Computed values

Crystal & Symmetry & Case & Method & Lattice thermal conductivity along the c axis at 300 K (BTE, r2SCAN+U) [W/(m K)] \\
\hline
potassium cuprate(III) (KCuO2) & P4/mbm & temperature: 300 & r2SCAN+U & 31.13 \\